Calculated properties

[DFT-r2SCAN] Mg2InPN4 (Pmn21): density ρ = 4.37 g/cc, energy above the convex hull of competing phases = 8 meV/atom, cohesion energy = 4.41 eV per atom
[RPA on RPBE's orbitals, for r2SCAN's lowest face] ScTaC2 (R-3m): surface energy in the random phase approximation = 1.87 J m-2
[DFT-r2SCAN] Na2MgGeO4 (Pc): density ρ = 3.23 g/cc, energy above the convex hull of competing phases = -4 meV/atom, cohesion energy = 4.59 eV per atom
[G₀W₀@r2SCAN, before the exciton] ZrGe2O6 (P-31m): calculated E_g (G0W0, no excitonic correction) = 5.89 eV
[r2SCANh] Ba7SrNb16O48 (Fmm2): mean atomic volume = 13.7 Å³ per atom
[r2SCAN+rVV10] Cs6SeI4 (R-3c): G = 5 GPa, modulus of elasticity in tension = 14 GPa
[DFT-PBEsol] Tb2MgGe2 (P4/mbm): mean atomic volume = 21.9 Å³ per atom
[HSEsol] In8As8OS31 (P1): mean atomic volume = 25.3 Å³ per atom
[DFT-r2SCAN] LaPdP (P63/mmc): mean atomic volume = 21.1 Å³ per atom
[DFT-r2SCAN] Cu2GaBSe4 (I-4): incompressibility = 81 GPa
[r2SCAN+rVV10] MgCdZn2Te4 (I-42m), (102) slab: surface energy σ = 0.42 J m-2
[DD-r2SCANH with spin-orbit coupling] Zn2SnGeN4 (Pmn21): calculated electronic band gap = 2.18 eV
[DFT-HSE06] PbTiTeO6 (P-31c): calculated electronic band gap = 2.65 eV
[DFT-r2SCAN] Ag8Zn4MnSc3F28 (Pm) (remark: the magnetic order is undecided): magnetic moment per atom = 0.09 μ_B/atom
[DFT-r2SCAN] LuFe4Ge2 (Pnnm), (110) slab: surface energy σ = 1.65 J m-2
[DFT-r2SCAN] Y4TeS2 (R-3m), (10-17) slab: surface energy σ = 0.65 J m-2
[r2SCAN+rVV10] chalcopyrite-type ZnGeP2, neutral Zn vacancy (V(Zn)): change in net spin moment caused by a single vacancy = 0.00 μ_B
[DFT-r2SCAN] GaF3 (C2/m), (001) surface: surface energy σ = 0.03 J m-2
[DFT-r2SCAN] FeCo4Ga (C2/m), neutral Co vacancy (V(Co)), Co-rich: E_form = 1.37 eV
[r2SCAN, against HSE06's band edges] Mg2Si2As3P (C2), Rh at the Si position (Rh(Si)): E_C − E_D = 1.07 eV, acceptor ionization energy = 1.26 eV, distance of the deepest charge transition level from the closer band edge = 0.76 eV, peak emission energy E_em of the defect = 0.87 eV, classical capture barrier = 0.95 eV
[DFT-r2SCAN] Pb2SiO6 (C2/c): formation enthalpy = -1.48 eV per atom
[evGW0 from r2SCAN] Ge2Se3 (P21/c): E_g^dir (evGW₀) = 2.16 eV
[DFT-r2SCAN] Cu2InO4 (C2/m): mean atomic volume = 11.5 Å³ per atom
[DFT-r2SCAN] Y4Ga3Si (Pmm2): G = 54 GPa, modulus of elasticity in tension = 131 GPa